BaCuSeCl (space group No. 129) | DFT (r2SCAN) | formation enthalpy: -1.65 eV/atom
H7Si14C14O3 (space group No. 148) | DFT (r2SCAN) | formation enthalpy: -0.56 eV/atom
Pb2UO5 (space group No. 15) | HSE06+D3 | formation enthalpy: -2.16 eV/atom
Ba6Mo5AsO24 (space group No. 2) | DFT (r2SCAN) | formation enthalpy: -2.62 eV/atom
RaPd2Sn (space group No. 59) | DFT (r2SCAN) | formation enthalpy: -0.70 eV/atom
Ta7TeS13 (space group No. 146) | r2SCAN+rVV10 | formation enthalpy: -1.14 eV/atom
Ba20OTe19 (space group Cc) | r2SCAN+rVV10 | formation enthalpy: -2.12 eV/atom
InGa3O6 (space group P-1) | hybrid DFT (HSE06) | formation enthalpy: -1.87 eV/atom